First-principles data

r2SCAN+rVV10 with HSE06 band edges predicts that rhombohedral AlF3(10-14)/cubic RbBr(100), lattice match 4 has a VBM of AlF3 relative to RbBr of -4.53 eV and a CBM of AlF3 relative to RbBr of 0.855 eV.
r2SCAN+rVV10 with HSE06 band edges gives cubic RbH(100)/tetragonal CdSnP2(110), lattice match 3 a VBM of RbH relative to CdSnP2 of -0.308 eV and a CBM of RbH relative to CdSnP2 of 2.40 eV.